With DFT (r2SCAN), we obtain for Ba2Pd5As4 [Fmmm, #69] an electric field gradient (EFG) V_zz at barium nuclei of 9.68 ×10²¹ V/m², a η of the EFG at Ba of 0.35, an absolute value of the nuclear quadrupole coupling constant of barium of 55.3 MHz, a highest NQR transition frequency for Ba of 28.2 MHz, an electric field gradient (EFG) V_zz at arsenic nuclei of 4.08 ×10²¹ V/m² and a η of the EFG at As of 0.66. With hybrid DFT (HSE06), we obtain for TaP2O7 [P21, #4] a theoretical VBM–CBM gap of 1.74 eV. With DFT (r2SCAN), we obtain for NaHgGaF6 [P-31c, #163] an effective mass of electrons of 0.66 m0. Calculations on TiNbNi [Fmmm] with DFT (r2SCAN) yield a stiffness coefficient c44 of 46.4 GPa, a stiffness coefficient c55 of 84.6 GPa and a stiffness coefficient c66 of 34.8 GPa. With DFT (r2SCAN), we obtain for C4H14N2O10Te2V2 [P21/c] an electronic band gap at the r2SCAN level without SOC of 3.21 eV. Calculations on Cs3AgPb4 [Pmmn, #59] with DFT (r2SCAN) yield a cesium 5p occupation number per atom of 6.0, a centroid of the occupied Cs 5p PDOS (E_VBM = 0) of -9.92 eV, a silver 4d occupation number per atom of 9.9, a centroid of the occupied Ag 4d PDOS (E_VBM = 0) of -4.29 eV, a lead 6s occupation number per atom of 1.7 and a centroid of the occupied Pb 6s PDOS (E_VBM = 0) of -7.82 eV. Calculations on CaAu4Ga4 [P42/nmc, #137] with DFT (r2SCAN) yield a gold 5d occupation number per atom of 9.6, an occupied Au 5d band centre relative to E_F of -5.25 eV, a gallium 4s occupation number per atom of 1.3, an occupied Ga 4s band centre relative to E_F of -6.64 eV, a gallium 4p occupation number per atom of 2.4 and an occupied Ga 4p band centre relative to E_F of -3.83 eV. Calculations on Fe2CoNi8 [C2/m, #12] with DFT (r2SCAN) yield a stiffness coefficient c11 of 355 GPa, a stiffness coefficient c12 of 178 GPa, a stiffness coefficient c13 of 101 GPa, a stiffness coefficient c22 of 281 GPa, a stiffness coefficient c23 of 176 GPa and a stiffness coefficient c33 of 363 GPa. Calculations on MoMnCo [Imma] with DFT (r2SCAN) yield a stiffness coefficient c11 of 391 GPa, a stiffness coefficient c12 of 98.8 GPa, a stiffness coefficient c13 of 137 GPa, a stiffness coefficient c22 of 444 GPa, a stiffness coefficient c23 of 119 GPa and a stiffness coefficient c33 of 409 GPa. With r2SCAN+rVV10, we obtain for Sn5Te6 [R-3m] an unscreened plasma energy of the conduction electrons of 2.77 eV, a smallest eigenvalue of the unscreened plasma frequency tensor of 2.45 eV, a solar absorptance of an opaque sample of 43 %, a luminous transmittance of a 10 nm thick film of 10 % and a mean ε2 over 800–2500 nm (interband only, no Drude term) of 13. Calculations on gadolinite-(Y) (Y2Be2FeSi2O10) with hybrid DFT (HSE06) yield a magnitude of the largest Fe magnetic moment within atomic spheres of 3.41 μ_B. With DFT (r2SCAN), we obtain for TiNi5Ge [P4/mmm, #123] an unscreened plasma energy of the conduction electrons of 2.62 eV, a smallest eigenvalue of the unscreened plasma frequency tensor of 2.52 eV, a lowest bulk plasmon energy of 14.66 eV, a quasi-static Q_LSPR (−ε_1/ε_2) at 633 nm of 0.03, a solar absorptance of an opaque sample of 37 % and a luminous transmittance of a 10 nm thick film of 11 %.